| Compound | Symmetry | Case | Theory | Remark | Result |
|---|---|---|---|---|---|
| TiBr$_{4}$ adspecies on the Si termination of C54 TiSi$_{2}$(111) | - | - | r2SCAN+rVV10//rev-vdW-DF2 | the same calculation in rev-vdW-DF2 missed its lab check; some starts fell apart, so it may be short-lived | chemisorption or physisorption energy (negative if bound) -0.97 eV; formation energy relative to Ti(s), HBr(g) and H$_{2}$(g) -6.14 eV |
| homogeneous gas reaction VCl$_{4}$ + SiH$_{2}$ → V(SiH$_{2}$Cl)Cl$_{3}$ (bond insertion) | - | - | PBE0-D3(BJ)//ωB97X-D3(BJ) | the same calculation in ωB97M-V missed its lab check on transition metals' reaction enthalpies | ΔH of reaction at 298 K -226.5 kJ/mol |
| otherwise clean Si(001)-2×1 | - | reaction SiCl2* → SiCl* + Cl* (decomposition of an adsorbed fragment; the group's Cl moves to a surface Si atom that is bonded to its site) bridging neighbouring atoms of two dimers in one row (Si and Si), 2.36 nm² cell | r2SCAN+rVV10 | a state with two lone dangling bonds may have a lower, spin-polarized form | bond distance of the new Cl-Si bond in the product state 2.08 Å |
| a-InGaZnO$_{4}$ model prepared by cooling at 270 K/ps | - | Ga atom (bonded to 5 O; to 4 O without the defect; 2.51 Å from the defect) at interstitial H (charge -1; as a hydroxyl; nearest metals Zn at 2.1 Å, Ga at 2.3 Å, Ga at 2.5 Å, In at 2.9 Å and In at 3.2 Å) | r²SCAN | such values missed their lab check; a learned potential made the glass; metals trap two of the electrons, and in HSE06 such forms are almost never as stable as charge +1; includes a lasting rearrangement of the glass | NQCC C_Q for Ga-71 -16.7 MHz; electric field gradient asymmetry parameter 0.47 |
| a-Ga$_{2}$O$_{3}$ with interstitial Cl | - | where the charge -1 state is a chloride ion with Cl bound to one Ga at 2.24 Å and another at 2.67 Å, Fermi energy at the conduction band edge, relative to half a Cl$_{2}$ molecule | DD-PBE0 | a learned potential made the glass; not checked against measurements; one site in one model | formation energy in charge state -1 -1.81 eV |
| aqueous-phase Si–O bond scission in the SiO$_{2}$ model cluster Si(OH)$_{2}$F-OSiH$_{3}$ by H2O with the assistance of H$_{2}$PO$_{4}$⁻ | - | plus 3 explicit H2O, etchant conc. 1 M, proceeding associatively | r2SCAN-D4/SMD//B3LYP-D4 | this method missed its lab check | ΔG$_{RC}$ relative to isolated reactants (T = 25 °C) -11.1 kJ/mol; ΔG‡(TS1) vs. separated reactants (Si–O formation, 25 °C) 34.9 kJ/mol; free energy of intermediate 1 (adduct) at 25 °C with respect to the separated reactants 20.5 kJ/mol; relative Gibbs energy of the adduct INT2 (25 °C, separated reactants as zero) 25.5 kJ/mol; free energy of the third transition state (Si-O bond breaking with hydrogen transfer) with respect to the isolated reactants at 25 °C 42.7 kJ/mol; product-complex free energy at 25 °C, referenced to the free reactants 6.6 kJ/mol |
| amorphous phase of In-Ga-Zn-O with 2:1:2 cation stoichiometry | - | In atom (bonded to 5 O; 3.46 Å from the defect) at interstitial H (charge +1; as a hydroxyl; nearest metals Zn at 2.4 Å, Zn at 2.5 Å, In at 2.8 Å, Ga at 3.0 Å and In at 3.1 Å) | r²SCAN | not checked against measurements; a learned potential made the glass; without the cell's charged background, about 0.2 eV higher per unit of positive charge; with the core hole its sign may differ | initial-state In 1s binding energy relative to the average for indium in the defect-free film 0.18 eV; initial-state In 1s core-level binding energy shift relative to the same atom in the defect-free structure -0.02 eV |
| Sn$_{2}$Rh | I4/mcm, #140 | relaxed using the r2SCAN functional | GGA-PBEsol | - | G/A (ballistic) across (001) 0.433 ×10¹⁵ S/m²; G/A (ballistic) across (100) 0.551 ×10¹⁵ S/m²; G/A (ballistic) across (110) 0.531 ×10¹⁵ S/m²; G/A (ballistic) across (101) 0.483 ×10¹⁵ S/m²; G/A (ballistic) across (111) 0.496 ×10¹⁵ S/m² |